Computed values

* ScTm3Te6 (C2/m): the free ion's multiplets free-ion μ_eff of the f ion at room temperature 7.6 μ_B